Crystal  Symmetry  Case  Theory  Remark  Result  lab value
Hf₃TiS₃Se₅  Pm, no. 6  sheet, thickness of 2 layers  HSE06+D3(BJ)  -  conduction band minimum below the vacuum level 5.16 eV  -
orthorhombic iron disilicide  -  -  DFT (LDA)  doubtful: it includes the strain energy of another functional's geometry  ΔE_f -0.60 eV/atom  formation enthalpy = -19.4 kcal/mol (β-lebeauite, 298 K)
CaYIr₄  F4̄3m, no. 216  point defect Hᵢ⁰, 24-atom supercell  DFT-r2SCAN  -  density of states within about 0.4 eV of the Fermi energy 0.702 states/eV per atom  -
Ca₂LaAg₂Ge₂  R3̄m, no. 166  (112̄0) surface, 11.4 Å slab  vdW-DF3-opt2  -  vacuum work function 3.52 eV  -
WRu3CoSi5  P4mm  -  PET-OMat-S (machine-learned potential)  -  modulus of rigidity (Hill average) 86.29 GPa; Young's modulus (Voigt–Reuss–Hill average) 229.9 GPa; elastic stiffness c11 351.3 GPa; elastic stiffness c12 177.2 GPa; elastic stiffness c13 152.5 GPa; elastic stiffness c33 392.6 GPa  -
Ba2PdPH  P21/m  -  DFT-HSE06  -  calculated bandgap 0.84 eV  -
BaIr₂Sn₂  P4/nmm, no. 129  (100) surface, 6.8 Å slab  optB88-vdW  -  vacuum work function 3.62 eV  -
Zr2Ge  I4/mmm  (100) surface, 7.8 Å film  DFT-HSE06  -  vacuum work function 3.51 eV  -
LaZnAl  C2/m  (110) surface, 3.9 Å film  DFT-PBEsol  -  vacuum work function 3.36 eV  -
Hf₄NiGe  I422, no. 97  (100) surface, 6.5 Å slab  DFT-HSE06  -  density of states within about 0.2 eV of the Fermi energy 0.664 states/eV per atom  -
LaFe₂Si  R3̄m, no. 166  (112̄0) surface, 8.1 Å slab  DFT-PBEsol  -  net spin moment 0.66 μB/atom  -
Hf₂SnS₄Se₂  P3m1, no. 156  point defect Se(S)⁰ (site 4 of 4), 36-atom cell, chemical potentials of the pure elements  rVV10  -  defect formation energy 0.64 eV  -
In₃Ga₃S₂Se₄  P3m1, no. 156  point defect V(S)⁰ (site 1 of 2), 36-atom supercell  HISS  -  calculated largest gap near E_F 1.334 eV; calculated HOMO-LUMO energy gap ΔE_HL 1.334 eV  -
CoPTe  Pmn21  -  PBEsol+DMFT  -  maximum PM-phase persistent d-shell moment 0.049 μ_B; largest instantaneous d-shell magnetic moment 1.323 μ_B  -
YAuIn  P31m  neutral Au-on-In antisite, 27-atom cell, from the pure elements  DFT (LDA)  doubtful: it includes the strain energy of another functional's geometry  defect formation energy 0.15 eV  -
CaY3Bi4  P2/c  -  DFT-PBEsol  -  mean atomic volume 31.0 Å^3/atom  -
BaMoF6  R-3  V substituting for Mo, 1 in 4  HSEsol  -  net spin magnetization integrated over the cell 7 μ_B; maximum spin magnetic moment on a single atom 1.724 μ_B  -
TaMoFe₄  -  (10-10) film, approximately 8 Å thick, with Ru on the outermost Fe sites  DFT-PBEsol  -  density of states within about 0.2 eV of the Fermi energy 1.400 states/eV per atom; spin polarization near the Fermi level -5.21 %; maximum spin magnetic moment on a single atom 1.631 μ_B  -
TiPd  P4/mmm, no. 123  (110) surface, 9.9 Å slab  DFT-PBEsol  -  surface energy γ 2.16 J/m2  -
Ba₂Zr₃O₈  C2/m, no. 12  -  DFT-PBEsol  -  ΔE_f -3.38 eV/atom  -
Ru₃RhAl₄  P4/mmm, no. 123  (110) surface, 4.2 Å slab  MACE-MPA-0 (machine-learned potential)  -  surface energy γ 2.24 J/m2  -
Ta₄CoP  P4/mcc, no. 124  (101) surface, 7.7 Å slab  DFT-r2SCAN  -  vacuum work function 4.25 eV  -
Ni₄Bi₂Sb₂AsP₃  P1, no. 1  -  PET-OMat-S (machine-learned potential)  -  speed of sound (shear waves, polycrystal) 2.239 km/s; elastic-constant Debye temperature T_D 285.4 K  -
MgAuIn  F4̄3m, no. 216  point defect Ag(In), on 1 of 16 sublattice sites  DFT-HSE06  doubtful  energy of substitution 0.62 eV  -